Computed values

Li₂CuVO₄ in Pmn2₁, no. 31 by r²SCAN+U -> shear modulus 32 GPa, Young's modulus 86 GPa